compound; space group; system; method; remark; result
Ca2Pt4ZnSi3; P-4m2; neutral vacancy on the platinum sublattice (site 2 of 3), 40-atom cell; r²SCAN+SOC; -; density of states within about 0.4 eV of the Fermi level 0.455 states/eV per atom
Hf2Zr2VSe10; C2/m; sheet, 1 layer; rVV10; -; formation energy -1.03 eV per atom
YSc2Hf3N6; C2/m; neutral vacancy on the scandium sublattice, 36-atom cell, from the pure elements; r²SCAN; doubtful; formation energy 3.37 eV
RhCoPd2As2; P-4m2; -; MS-B86bl; -; density of states within about 0.4 eV of the Fermi level 0.254 states/eV per atom
K3H2F(100) surface; Immm; 7.7 Å film; r²SCAN+rVV10; -; electron affinity 0.48 eV
Mo9NiSi6; C2; neutral nickel-on-molybdenum antisite (6-fold site), 32-atom cell, from the pure elements; r²SCAN+rVV10; -; formation energy -0.81 eV
Mg3Si2; -; slab cut parallel to the (100) plane, about 8 Å thick, with Li for the outermost Mg; HSE; -; calculated band gap 0.00 eV
CoPd2(100) surface; C2/m; 9.7 Å film; EAM (force field); -; surface energy 1.90 J/m²